Relaxed structures from a DFT study of these cases:
- an O vacancy with added 2 H near the interface of amorphous Al2O3 on ZnO(11-20)
- an O vacancy near the interface of amorphous Al2O3 on ZnO(11-20)

They can include metastable forms and reference structures, such as a clean host or a free molecule. Learned potentials proposed many of the starting structures, and made any amorphous part.

A periodic cell (Al50H2O138Zn64), relaxed in r2SCAN:
254
Lattice="11.2082 0 0 0 10.4233 0 0 0 24.4161" pbc="T T T"
Zn 7.507 2.719 0.263
O 3.932 7.178 0.523
O 9.673 1.746 0.602
Zn 3.819 5.178 0.626
O 7.554 10.07 0.585
Zn 9.547 10.216 0.592
O 7.534 4.633 0.702
Zn 1.858 2.637 0.804
O 1.861 4.635 0.766
O 9.46 7.295 0.844
Zn 1.982 7.933 0.769
Zn 7.627 7.952 0.817
O 1.987 9.834 0.802
Zn 3.734 0.09 0.938
O 3.776 2.098 0.856
Zn 9.293 5.263 0.947
O 6.725 2.106 2.189
Zn 6.73 0.15 2.297
Zn 10.345 2.542 2.26
O 4.726 4.671 2.292
Zn 6.633 5.232 2.261
Zn 4.824 7.829 2.257
O 4.877 9.819 2.334
O 10.384 9.79 2.34
O 1.038 1.986 2.402
Zn 4.883 2.706 2.399
O 10.407 4.539 2.371
O 1.13 7.201 2.435
O 6.679 7.228 2.358
Zn 10.485 7.835 2.419
Zn 1.032 10.422 2.354
Zn 1.034 5.25 2.478
O 9.477 1.987 3.934
Zn 7.617 2.646 3.855
O 7.587 4.618 3.918
O 3.922 7.229 3.913
O 7.618 9.814 3.891
Zn 3.914 0.006 3.959
Zn 9.483 0.01 3.955
O 3.914 1.99 3.952
Zn 2.036 2.595 3.987
O 2.03 4.574 4.009
Zn 9.462 5.188 3.998
Zn 3.878 5.253 3.964
O 9.491 7.168 3.978
Zn 7.629 7.829 3.966
Zn 2.06 7.862 4.021
O 2.039 9.831 3.977
Zn 6.724 -0.001 5.538
O 6.723 1.98 5.51
Zn 10.441 2.587 5.544
O 1.105 1.974 5.607
Zn 4.858 2.61 5.567
O 4.829 4.59 5.559
O 10.442 4.563 5.584
Zn 1.095 5.2 5.629
Zn 6.702 5.215 5.554
O 1.124 7.18 5.618
O 6.719 7.191 5.594
Zn 4.859 7.816 5.555
Zn 10.46 7.806 5.558
O 4.857 9.791 5.556
O 10.445 9.786 5.557
Zn 1.101 10.421 5.595
Zn 7.668 2.572 7.136
O 7.653 4.55 7.147
O 7.668 9.762 7.137
O 9.536 1.943 7.18
O 3.932 1.96 7.176
Zn 2.062 2.585 7.216
O 2.051 4.562 7.226
Zn 3.915 5.192 7.196
Zn 9.524 5.167 7.224
O 9.531 7.144 7.154
O 3.95 7.169 7.188
Zn 2.085 7.797 7.222
Zn 7.67 7.785 7.215
O 2.061 9.773 7.187
Zn 3.927 10.404 7.173
Zn 9.529 10.389 7.199
Zn 10.532 7.783 8.706
O 6.764 1.916 8.77
Zn 10.488 2.529 8.795
Zn 4.903 2.565 8.777
O 4.85 4.545 8.811
O 10.477 4.503 8.82
Zn 6.721 5.17 8.758
Zn 4.898 7.778 8.81
O 4.881 9.752 8.763
O 10.485 9.757 8.809
Zn 1.138 10.394 8.813
Zn 6.756 10.355 8.779
O 1.163 1.948 8.854
Zn 1.125 5.154 8.863
O 1.186 7.138 8.855
O 6.761 7.143 8.858
O 9.609 7.062 10.248
O 7.671 4.501 10.322
O 7.723 9.663 10.333
O 3.991 1.935 10.39
O 9.591 1.867 10.434
Zn 7.724 2.526 10.366
Zn 3.921 5.146 10.435
Zn 2.162 7.752 10.445
O 2.073 9.716 10.385
Zn 3.929 10.371 10.367
Zn 2.126 2.563 10.466
O 2.038 4.554 10.498
Zn 9.552 5.088 10.467
O 4.028 7.123 10.456
Zn 7.754 7.691 10.48
Zn 9.576 10.3 10.491
Zn 10.551 7.724 11.867
O 4.931 9.703 11.927
O 6.778 1.791 12.004
Zn 10.62 2.403 12.018
Zn 6.813 5.063 12.02
Zn 6.816 10.188 12.02
O 1.298 1.821 12.117
Zn 4.889 2.487 12.063
O 10.454 4.401 12.122
O 4.899 4.51 12.083
Zn 4.986 7.705 12.114
O 10.543 9.668 12.139
Zn 1.225 10.273 12.111
Zn 1.107 5.104 12.216
O 1.241 7.162 12.194
O 6.871 7.026 12.295
H 9.357 6.947 12.599
O 8.019 4.028 13.079
O 8.044 9.291 13.183
O 2.645 9.423 13.206
O 9.308 1.474 13.415
O 3.717 1.601 13.361
Al 7.743 2.36 13.405
O 2.435 4.185 13.384
O 3.759 6.783 13.402
Al 4.147 10.313 13.502
Al 3.99 5.02 13.583
Al 8.083 7.55 13.642
Al 2.288 7.764 13.557
Al 2.167 2.406 13.728
Al 9.594 4.707 13.769
Al 9.58 9.954 13.829
O 0.542 2.84 14.348
O 0.12 5.506 14.33
H 8.749 5.997 14.278
O 5.481 9.952 14.5
O 11.078 0.19 14.613
O 9.795 8.188 14.653
O 6.787 1.944 14.814
O 4.892 4.188 14.836
Al 10.388 1.884 14.875
O 1.295 8.094 15.044
O 9.468 3.551 15.131
Al 11.09 7.036 15.119
Al 1.247 4.325 15.297
Al 6.787 0.196 15.379
O 7.444 7.485 15.38
O 8.569 10.315 15.541
O 2.414 0.334 15.744
O 2.701 5.53 15.697
Al 0.986 9.822 15.718
O 2.482 2.969 15.773
Al 6.15 3.203 15.921
Al 3.76 4.13 16.245
O 6.835 4.871 16.23
O 4.915 7.686 16.334
Al 8.938 7.855 16.28
Al 6.297 6.559 16.4
O 10.285 6.721 16.643
O 10.184 1.751 16.653
Al 9.945 3.501 16.835
Al 3.15 1.488 16.864
O 4.64 2.657 16.908
O 0.302 4.374 16.855
Al 3.413 6.719 16.989
O 6.329 0.051 17.073
Al 9.437 0.157 17.122
O 11.069 9.667 17.194
O 7.264 2.751 17.334
O 4.496 5.336 17.472
Al 4.997 9.109 17.627
O 1.702 6.808 17.734
O 8.709 8.793 17.736
O 3.923 0.06 17.872
Al 7.39 4.588 17.899
Al 0.145 5.912 17.979
O 7.164 6.579 18.003
Al 6.995 1.265 18.217
O 9.159 4.425 18.156
O 2.128 1.601 18.445
O 3.854 7.877 18.428
O 8.646 0.748 18.633
O 2.748 4.148 18.907
Al 7.556 8.075 18.889
Al 11.073 9.012 18.869
Al 4.476 4.487 19.046
Al 1.297 3.047 19.129
O 10.664 7.293 19.145
Al 2.806 0.139 19.206
O 6.237 4.169 19.227
Al 2.332 7.649 19.157
O 6.112 9.088 19.152
O 1.604 9.243 19.314
O 10.834 2.387 19.37
O 0.353 4.746 19.395
Al 9.938 3.954 19.756
O 6.257 1.48 19.909
Al 9.654 1.264 20.098
O 10.364 9.95 20.201
O 8.618 2.779 20.328
Al 5.702 10.258 20.442
Al 6.943 3.137 20.517
O 2.157 6.64 20.503
O 8.129 7.719 20.51
Al 2.311 4.806 20.693
Al 9.777 6.953 20.661
O 3.896 10.309 20.667
O 4.176 4.73 20.797
O 1.728 3.046 20.901
O 9.454 5.226 20.926
O 6.856 4.383 21.81
O 11.014 7.626 21.782
O 6.627 9.66 21.834
O 1.365 0.167 22.042
O 10.127 1.184 21.983
Al 10.862 9.937 21.965
Al 5.268 5.087 22.116
Al 7.086 7.788 22.121
Al 1.626 1.972 22.23
O 5.44 6.847 22.152
Al 1.588 7.096 22.159
Al 3.123 10.118 22.348
O 1.822 5.275 22.387
Al 8.622 4.94 22.522
O 2.916 8.277 22.546
O 3.283 1.585 22.736
O 8.459 6.791 22.797
O 8.759 3.299 23.128
Al 10.102 2.275 23.386
Al 4.565 7.931 23.412
O 10.15 9.226 23.445
O 0.659 2.777 23.522
O 4.612 4.181 23.515
O 6.11 1.583 23.632
O 10.286 5.32 23.607
Al 10.211 7.364 23.56
O 4.503 9.817 23.577
Al 6.349 10.173 23.602
Al 4.541 2.405 23.679
Al 0.829 5.084 23.79
O 6.378 8.258 23.811
O 0.86 6.992 23.93

A periodic cell (Al50H2O138Zn64), relaxed in r2SCAN:
254
Lattice="11.2082 0 0 0 10.4233 0 0 0 24.4161" pbc="T T T"
Zn 7.539 2.724 0.256
O 3.928 7.181 0.506
O 9.682 1.768 0.569
O 7.556 4.683 0.573
Zn 3.814 5.187 0.627
O 7.564 10.095 0.572
Zn 9.558 10.234 0.597
O 1.861 4.632 0.745
O 1.984 9.841 0.736
O 3.794 2.098 0.845
Zn 1.885 2.65 0.815
O 9.467 7.312 0.838
Zn 1.982 7.93 0.783
Zn 7.638 7.997 0.848
Zn 3.724 0.093 0.961
Zn 9.302 5.293 0.981
O 6.751 2.127 2.129
Zn 6.658 5.223 2.192
Zn 6.737 0.169 2.301
Zn 10.358 2.534 2.257
O 4.75 4.667 2.257
O 6.685 7.216 2.337
Zn 4.832 7.822 2.262
O 4.894 9.814 2.311
O 10.39 9.789 2.321
Zn 1.044 10.406 2.33
O 1.044 1.969 2.374
Zn 4.902 2.706 2.4
O 10.414 4.532 2.357
O 1.126 7.197 2.419
Zn 10.483 7.838 2.448
Zn 1.038 5.247 2.478
Zn 7.627 2.638 3.834
O 3.921 1.968 3.92
O 9.48 1.967 3.909
O 7.59 4.609 3.858
Zn 3.89 5.232 3.943
O 3.913 7.207 3.886
O 2.042 9.808 3.944
O 7.623 9.797 3.861
Zn 2.041 2.57 3.977
O 2.04 4.55 3.985
Zn 9.466 5.173 4.003
O 9.489 7.152 3.989
Zn 2.053 7.838 4.028
Zn 7.624 7.811 3.962
Zn 3.917 10.408 3.95
Zn 9.489 10.415 3.955
O 6.724 1.956 5.469
Zn 4.856 2.581 5.548
Zn 10.443 2.557 5.529
O 4.834 4.559 5.533
Zn 6.705 5.182 5.516
Zn 4.843 7.784 5.539
O 4.86 9.759 5.535
O 10.444 9.75 5.547
Zn 6.723 10.398 5.514
O 1.104 1.94 5.583
O 10.445 4.535 5.577
Zn 1.105 5.165 5.615
O 1.106 7.144 5.609
O 6.706 7.159 5.574
Zn 10.444 7.772 5.596
Zn 1.101 10.387 5.574
Zn 7.668 2.544 7.093
O 7.653 4.522 7.124
O 7.667 9.736 7.117
Zn 3.913 10.369 7.138
O 3.924 1.924 7.153
O 9.535 1.914 7.17
Zn 2.055 2.548 7.194
O 2.05 4.527 7.225
Zn 9.523 5.135 7.209
Zn 3.916 5.158 7.166
O 3.916 7.136 7.165
O 9.514 7.115 7.217
Zn 2.046 7.759 7.22
Zn 7.651 7.762 7.181
O 2.047 9.736 7.182
Zn 9.533 10.358 7.183
O 6.759 1.902 8.747
Zn 4.898 2.549 8.729
Zn 6.733 5.147 8.729
Zn 4.89 7.75 8.747
O 4.874 9.722 8.743
Zn 6.739 10.347 8.727
Zn 10.49 2.539 8.753
O 4.864 4.524 8.797
O 10.464 4.515 8.848
Zn 1.129 5.13 8.842
Zn 10.457 7.728 8.791
O 10.463 9.705 8.823
Zn 1.114 10.365 8.785
O 1.15 1.921 8.854
O 1.12 7.114 8.879
O 6.757 7.122 8.855
Zn 7.722 2.53 10.302
O 7.672 4.507 10.348
O 7.707 9.691 10.332
Zn 3.913 10.382 10.297
O 3.994 1.935 10.379
O 9.594 1.911 10.432
Zn 2.13 2.554 10.423
Zn 3.927 5.117 10.392
O 3.98 7.095 10.399
Zn 7.714 7.733 10.426
Zn 2.152 7.756 10.388
O 2.056 9.715 10.4
Zn 9.555 10.36 10.426
O 2.043 4.541 10.511
Zn 9.556 5.063 10.484
O 9.572 7.067 10.536
Zn 10.765 7.9 11.742
O 4.917 9.753 11.899
O 6.809 1.85 12.015
Zn 10.662 2.402 11.969
Zn 4.891 2.486 12.018
Zn 6.788 5.052 11.989
Zn 4.832 7.759 12.004
Zn 6.811 10.251 11.971
O 4.881 4.502 12.107
O 10.534 9.775 12.116
Zn 1.267 10.326 12.102
O 1.342 1.863 12.158
O 10.495 4.403 12.163
Zn 1.157 5.118 12.178
O 6.66 7.029 12.278
O 1.273 7.169 12.276
O 8.006 4.151 13.213
O 8.055 9.234 13.161
O 2.665 9.463 13.257
O 9.31 1.525 13.428
O 3.77 1.64 13.416
Al 7.756 2.436 13.405
H 8.902 6.415 13.418
O 3.774 6.81 13.446
O 2.423 4.239 13.486
Al 4.19 10.341 13.485
Al 4.013 5.049 13.587
Al 2.324 7.803 13.61
Al 7.528 7.653 13.665
Al 2.194 2.422 13.752
Al 9.671 4.716 13.759
Al 9.601 9.964 13.784
H 9.616 7.421 13.853
O 10.114 8.142 14.337
O 0.567 2.848 14.405
O 0.088 5.554 14.424
O 5.581 9.912 14.421
O 11.093 0.183 14.616
O 6.771 1.971 14.794
Al 10.402 1.881 14.866
O 4.925 4.308 14.912
O 9.509 3.628 15.175
O 1.419 8.119 15.175
Al 6.829 0.224 15.348
Al 1.285 4.347 15.294
Al 0.003 7.077 15.273
O 7.46 7.247 15.379
O 8.597 10.309 15.469
O 2.447 0.403 15.745
Al 1.035 9.873 15.736
O 2.522 3.012 15.805
O 2.696 5.577 15.784
Al 6.122 3.188 15.921
Al 3.758 4.194 16.304
O 4.913 7.721 16.32
O 6.883 4.792 16.398
Al 6.133 6.415 16.537
O 10.19 1.734 16.639
O 10.239 6.682 16.672
Al 8.633 7.392 16.737
Al 10.069 3.485 16.846
Al 3.16 1.542 16.884
O 0.383 4.394 16.906
O 4.652 2.734 16.963
Al 3.384 6.803 16.991
O 6.343 10.406 17.024
Al 9.46 0.09 17.073
O 11.125 9.667 17.191
O 7.246 2.553 17.307
O 4.609 5.463 17.48
Al 5.005 9.15 17.607
O 8.778 8.829 17.736
O 1.691 6.873 17.773
O 3.947 0.112 17.882
Al 7.475 4.188 17.928
O 7.295 6.843 17.892
Al 0.188 5.915 18.057
O 9.208 4.362 18.153
Al 6.99 1.121 18.268
O 2.14 1.628 18.441
O 3.871 7.929 18.428
O 8.669 0.698 18.624
O 2.802 4.193 18.818
Al 11.086 9.003 18.866
Al 4.53 4.503 19.035
Al 7.585 8.281 18.956
Al 1.337 3.077 19.119
Al 2.815 0.172 19.219
O 6.286 4.132 19.23
O 10.636 7.28 19.16
Al 2.366 7.699 19.197
O 6.113 9.216 19.167
O 1.616 9.273 19.321
O 10.87 2.399 19.374
O 0.395 4.751 19.442
Al 9.969 3.949 19.798
O 6.266 1.483 19.944
Al 9.683 1.253 20.083
O 10.379 9.941 20.189
O 8.621 2.771 20.27
O 2.185 6.658 20.508
O 8.123 7.775 20.52
Al 5.67 10.303 20.519
Al 6.963 3.119 20.591
Al 2.344 4.834 20.695
Al 9.749 6.965 20.718
O 3.878 10.332 20.684
O 4.207 4.761 20.765
O 1.819 3.062 20.862
O 9.447 5.225 20.931
O 6.858 4.409 21.814
O 11.035 7.652 21.772
O 6.636 9.674 21.848
O 10.13 1.185 21.947
O 1.366 0.2 22.026
Al 10.876 9.94 21.961
Al 5.273 5.109 22.124
O 5.447 6.87 22.142
Al 1.649 2.003 22.212
Al 1.592 7.104 22.177
Al 7.09 7.811 22.152
O 1.82 5.279 22.371
Al 3.105 10.133 22.387
O 2.915 8.292 22.536
Al 8.634 4.953 22.579
O 3.288 1.598 22.735
O 8.507 6.827 22.75
O 8.754 3.268 23.047
Al 10.11 2.279 23.355
Al 4.568 7.947 23.421
O 10.164 9.244 23.439
O 0.655 2.828 23.465
O 4.596 4.191 23.489
O 6.12 1.601 23.576
O 10.276 5.314 23.601
Al 10.231 7.388 23.576
O 4.512 9.827 23.571
Al 6.352 10.192 23.617
Al 4.552 2.416 23.676
Al 0.819 5.05 23.773
O 6.388 8.264 23.818
O 0.861 6.983 23.921

A periodic cell (Al50H2O138Zn64, charge +1, net moment 1 μB), relaxed in r2SCAN:
254
Lattice="11.2082 0 0 0 10.4233 0 0 0 24.4161" pbc="T T T"
Zn 7.533 2.712 0.268
O 3.927 7.176 0.524
O 9.681 1.751 0.58
Zn 3.822 5.178 0.632
O 7.566 10.076 0.596
Zn 9.56 10.217 0.597
O 7.55 4.645 0.652
Zn 1.875 2.639 0.81
O 1.865 4.628 0.753
Zn 1.978 7.924 0.783
O 1.987 9.832 0.768
O 3.788 2.093 0.857
O 9.47 7.296 0.851
Zn 7.638 7.969 0.856
Zn 3.729 0.086 0.962
Zn 9.303 5.272 0.968
O 6.737 2.109 2.166
Zn 6.649 5.22 2.236
Zn 6.734 0.153 2.312
Zn 10.353 2.533 2.254
O 4.74 4.665 2.282
Zn 4.828 7.818 2.273
O 4.886 9.809 2.335
O 10.389 9.782 2.334
Zn 1.04 10.407 2.342
O 1.042 1.972 2.387
Zn 4.893 2.701 2.407
O 10.414 4.531 2.369
O 1.128 7.193 2.436
O 6.684 7.215 2.367
Zn 1.041 5.242 2.476
Zn 10.482 7.83 2.452
Zn 7.622 2.639 3.845
O 3.917 1.974 3.945
O 9.477 1.971 3.917
O 7.591 4.611 3.904
O 3.919 7.215 3.92
O 7.62 9.799 3.89
Zn 2.039 2.577 3.979
O 2.038 4.557 3.998
Zn 3.887 5.238 3.959
Zn 9.467 5.179 4
O 9.493 7.159 4.013
Zn 2.055 7.844 4.034
Zn 7.626 7.814 3.981
O 2.041 9.814 3.966
Zn 3.916 10.412 3.965
Zn 9.486 10.418 3.954
O 6.719 1.969 5.492
Zn 10.443 2.573 5.52
Zn 6.706 5.198 5.545
Zn 6.717 10.412 5.527
O 1.103 1.954 5.597
Zn 4.852 2.597 5.562
O 4.834 4.576 5.559
O 10.447 4.551 5.587
Zn 1.106 5.181 5.616
O 1.115 7.16 5.633
O 6.714 7.175 5.61
Zn 4.848 7.798 5.566
Zn 10.45 7.783 5.612
O 4.854 9.773 5.565
O 10.444 9.761 5.555
Zn 1.1 10.4 5.583
Zn 7.666 2.564 7.103
O 7.66 9.758 7.14
O 3.923 1.946 7.177
O 9.531 1.93 7.16
Zn 2.055 2.565 7.2
O 2.06 4.543 7.222
O 7.658 4.543 7.159
Zn 3.923 5.182 7.189
Zn 9.525 5.163 7.207
O 9.529 7.14 7.25
O 3.934 7.161 7.213
Zn 2.06 7.782 7.236
Zn 7.664 7.784 7.21
O 2.046 9.758 7.196
Zn 3.912 10.391 7.167
Zn 9.528 10.374 7.177
Zn 10.49 2.562 8.733
Zn 6.723 10.374 8.738
O 6.751 1.93 8.754
Zn 4.888 2.573 8.757
O 10.479 4.538 8.838
O 4.873 4.552 8.82
Zn 1.147 5.152 8.835
Zn 6.737 5.182 8.755
Zn 10.486 7.736 8.833
Zn 4.896 7.785 8.804
O 10.461 9.713 8.809
O 4.859 9.757 8.787
Zn 1.109 10.38 8.796
O 1.144 1.94 8.863
O 1.154 7.133 8.901
O 6.766 7.153 8.887
Zn 7.696 2.607 10.302
O 7.674 9.688 10.349
O 9.542 1.91 10.367
O 3.996 1.951 10.403
Zn 2.136 2.564 10.433
O 7.668 4.583 10.396
Zn 3.97 5.177 10.424
Zn 2.18 7.768 10.428
O 2.036 9.726 10.408
Zn 3.894 10.391 10.36
Zn 9.511 10.363 10.377
O 2.098 4.555 10.472
Zn 9.575 5.071 10.477
O 4.045 7.154 10.496
Zn 7.723 7.725 10.475
O 9.598 7.085 10.562
Zn 10.647 2.297 11.891
Zn 10.652 7.92 11.921
Zn 6.717 10.356 11.897
O 6.774 1.937 11.984
O 4.873 9.774 11.978
O 1.322 1.857 12.149
Zn 4.847 2.534 12.066
O 10.559 4.296 12.067
O 4.904 4.568 12.144
Zn 1.165 5.116 12.102
Zn 6.813 5.099 12.083
Zn 4.944 7.78 12.14
O 10.448 9.836 12.088
Zn 1.22 10.321 12.108
O 1.222 7.162 12.229
O 6.897 7.127 12.411
H 8.784 5.875 12.952
H 9.381 6.316 13.039
O 8.112 4.121 13.208
O 2.587 9.456 13.249
O 9.316 1.558 13.412
O 3.699 1.666 13.408
Al 7.74 2.426 13.398
O 3.736 6.837 13.449
O 7.788 9.607 13.351
O 2.384 4.272 13.456
Al 3.978 5.08 13.62
Al 2.247 7.792 13.583
Al 4.084 10.361 13.563
Al 2.134 2.461 13.759
Al 9.89 4.373 13.758
Al 7.798 7.891 13.776
Al 9.531 10.048 13.76
O 9.689 8.048 14
O 0.442 2.932 14.331
O 11.205 5.531 14.347
O 11.065 0.17 14.581
O 5.364 9.944 14.606
O 6.752 1.93 14.757
Al 10.374 1.84 14.921
O 4.904 4.271 14.889
Al 10.883 7.123 15.009
O 1.152 8.095 15.014
Al 6.825 0.156 15.28
O 9.449 3.515 15.251
Al 1.268 4.412 15.269
O 7.492 7.24 15.387
O 8.64 10.359 15.522
O 2.389 0.347 15.722
O 2.453 2.99 15.721
O 2.706 5.56 15.745
Al 0.969 9.819 15.714
Al 6.099 3.131 15.904
Al 3.731 4.14 16.274
O 4.912 7.665 16.298
O 6.868 4.751 16.372
Al 6.146 6.382 16.505
O 10.205 6.736 16.574
O 10.295 1.701 16.701
Al 3.137 1.475 16.85
O 0.357 4.441 16.846
Al 8.606 7.387 16.791
O 4.598 2.666 16.892
Al 10.096 3.447 16.892
Al 3.417 6.761 16.994
O 6.386 10.339 17.004
Al 9.471 0.082 17.124
O 11.118 9.639 17.195
O 7.201 2.505 17.295
O 4.598 5.399 17.457
Al 5.026 9.128 17.563
O 1.732 6.876 17.75
O 3.94 0.071 17.845
O 8.764 8.821 17.783
Al 7.461 4.139 17.899
O 7.263 6.828 17.902
Al 0.212 5.94 17.988
O 9.188 4.331 18.147
Al 6.983 1.063 18.258
O 2.149 1.612 18.429
O 3.922 7.891 18.431
O 8.674 0.71 18.644
O 2.808 4.171 18.828
Al 11.114 8.996 18.869
Al 4.533 4.496 19.038
Al 7.562 8.262 18.982
Al 1.349 3.06 19.132
O 10.648 7.269 19.116
Al 2.835 0.156 19.205
O 6.283 4.109 19.215
Al 2.406 7.683 19.186
O 6.114 9.227 19.175
O 1.643 9.254 19.317
O 10.879 2.395 19.384
O 0.39 4.746 19.376
Al 9.977 3.951 19.785
O 6.274 1.469 19.945
Al 9.689 1.252 20.097
O 10.399 9.935 20.19
O 8.637 2.775 20.291
O 2.184 6.647 20.499
O 8.133 7.752 20.536
Al 5.678 10.298 20.532
Al 6.968 3.105 20.575
Al 2.361 4.828 20.702
Al 9.777 6.961 20.678
O 3.884 10.33 20.682
O 4.217 4.756 20.77
O 1.813 3.064 20.876
O 9.472 5.229 20.924
O 6.868 4.396 21.804
O 11.037 7.643 21.761
O 6.637 9.66 21.866
O 1.369 0.19 22.038
O 10.128 1.174 21.961
Al 10.879 9.928 21.965
Al 5.286 5.097 22.128
Al 1.652 1.993 22.22
O 5.45 6.858 22.158
Al 1.596 7.101 22.168
Al 7.093 7.794 22.169
O 1.834 5.279 22.376
Al 3.112 10.126 22.381
O 2.921 8.284 22.539
Al 8.648 4.945 22.55
O 3.295 1.592 22.74
O 8.488 6.801 22.786
O 8.761 3.278 23.078
Al 10.11 2.271 23.365
Al 4.568 7.936 23.431
O 10.162 9.226 23.443
O 0.66 2.81 23.481
O 4.61 4.182 23.501
O 6.123 1.587 23.611
O 10.287 5.312 23.602
Al 10.224 7.369 23.576
O 4.51 9.819 23.583
Al 6.355 10.177 23.633
Al 4.555 2.407 23.687
Al 0.831 5.059 23.777
O 6.383 8.253 23.838
O 0.863 6.984 23.92
